DFT results

HSE06 predicts that NaLaCdF<sub>6</sub> (space group P3, trigonal) has a magnetic moment of 0.00 Bohr magnetons per atom.
r²SCAN+rVV10 gives RbF·2H<sub>2</sub>O (space group I4mm, tetragonal) an E<sub>form</sub> of -1.50 eV per atom.
PBE gives GdRhF6 (space group R-3) a calculated E<sub>g</sub>^dir of 1.81 eV.
r2SCAN predicts that Mg<sub>2</sub>NCl (space group R-3m, rhombohedral) has a ρ of 2.55 g cm⁻³, a ΔE vs. competing phases of 113 meV atom⁻¹ and an energy of cohesion of 3.65 eV per atom.
r2SCAN predicts that NaAlSi2O6 (space group P2) has a magnetic moment of 0.00 Bohr magnetons per atom.
PBE predicts that TmAuIn (space group P-62m, hexagonal) has a shear modulus G of 40 GPa and a tensile modulus of 104 GPa.
HSE06 predicts that AlAs (space group Pbam, orthorhombic) has a calculated band gap of 2.30 eV. In experiments on AlAs (F-43m), the band gap is 2.2 eV (298 K).
r²SCAN+rVV10 predicts that V5F12 (space group P-1) has an E<sub>form</sub> of -3.16 eV per atom.
r2SCAN predicts that CuZnGaSe<sub>3</sub> (space group Cc, monoclinic) has a ρ of 5.44 g cm⁻³, a ΔE vs. competing phases of 14 meV atom⁻¹ and an energy of cohesion of 3.28 eV per atom.
r²SCAN+rVV10 predicts that Ti<sub>3</sub>Nb<sub>4</sub>C (space group C2/m, monoclinic) has a volume per atom of 15.9 Å³ per atom.
r²SCAN+rVV10 predicts that SrBiSnI<sub>4</sub> (space group R-3m, rhombohedral) has a magnetic moment of 0.00 Bohr magnetons per atom.
r2SCAN predicts that Li<sub>2</sub>HfV<sub>2</sub>O<sub>5</sub> (space group P-1, triclinic) has a calculated E<sub>g</sub>^dir of 1.57 eV.
r2SCAN predicts that hexagonal ZnZr2B2 (space group P63/mmc) has a shear modulus G of 109 GPa and a tensile modulus of 259 GPa.
r2SCAN gives Gd<sub>3</sub>Ir<sub>7</sub>B<sub>2</sub> (space group R-3m, rhombohedral) a volume per atom of 15.8 Å³ per atom.
r²SCAN linear response predicts that NaFe<sub>4</sub>As<sub>4</sub> (space group P4mm, tetragonal) (transition: Néel) has a linear-response Curie–Weiss temperature Θ<sub>CW</sub> of -2985 K, a magnon band width W<sub>mag</sub> (linear-response method) of 291 meV and a magnon velocity from linear response of 65.3 km s⁻¹.
PBEsol gives Cs4Au3F13 (space group C2) a volume per atom of 20.9 Å³ per atom.
r²SCAN+U gives LaFeO3 (space group R-3) a shear modulus G of 39 GPa and a tensile modulus of 107 GPa. When LaFeO3 (Pnma) is measured, the Young's modulus is 213 GPa (ceramic).
r2SCAN predicts that IrPb2 (space group Fm-3m) has a magnetic moment of 0.00 Bohr magnetons per atom.
r²SCAN+rVV10 predicts that Pb<sub>2</sub>PtBr<sub>6</sub> (space group P2<sub>1</sub>/c, monoclinic) has a volume per atom of 30.7 Å³ per atom.
r²SCAN+rVV10 predicts that KLaS2 (space group R-3m) has a ρ of 3.51 g cm⁻³, a ΔE vs. competing phases of -108 meV atom⁻¹ and an energy of cohesion of 5.03 eV per atom.
r²SCAN+U predicts that FeRhF<sub>8</sub> (space group C2/m, monoclinic) has a site magnetic moment (max.) of 3.77 μB, a μ_0M_s of 0.27 T and an energetic preference for ferromagnetism over the lowest-lying alternative ordering of -51 meV per magnetic atom.
r²SCAN+rVV10 predicts that Li2SrAs2 (space group P21/m) has a ρ of 4.12 g cm⁻³, a ΔE vs. competing phases of 50 meV atom⁻¹, an energy of cohesion of 3.21 eV per atom and a density of states at the Fermi level of 0.19 per eV per atom.
r²SCAN+rVV10 predicts that TaSi<sub>2</sub> (space group Cmcm, orthorhombic) has a ρ of 8.86 g cm⁻³, an energy of cohesion of 6.26 eV per atom and a density of states at the Fermi level of 0.367 per eV per atom. In experiments on TaSi2 (P6222), the density is 9.1 g/cm³ (ceramic, 298 K).
r²SCAN+U predicts that Li<sub>3</sub>FeO<sub>4</sub> (space group C2, monoclinic) has a ρ of 3.44 g cm⁻³ and a ΔE vs. competing phases of 121 meV atom⁻¹.
r2SCAN predicts that BaPt(CN)<sub>4</sub> (space group Immm, orthorhombic) has an E<sub>form</sub> of -0.24 eV per atom.
r2SCAN predicts that BeZrN2 (space group P3m1) has an E<sub>form</sub> of -1.37 eV per atom.
r2SCAN predicts that NaVWO<sub>6</sub> (space group P312, trigonal) has a magnetic moment of 0.00 Bohr magnetons per atom.
HSE06 predicts that GeF<sub>2</sub> (space group P3<sub>1</sub>21, trigonal) has a calculated band gap of 4.62 eV.
r2SCAN predicts that LuPtPb (space group P-62m) has an E<sub>form</sub> of -0.89 eV per atom.
r2SCAN gives LuSBr (space group P21/c) a K<sub>0</sub> of 53 GPa.
r2SCAN gives Y2Mg2N3Cl (space group R-3m) a volume per atom of 14.5 Å³ per atom.
PBE predicts that FeSi<sub>4</sub>P<sub>4</sub> (space group P1, triclinic) has an E<sub>form</sub> of -0.30 eV per atom.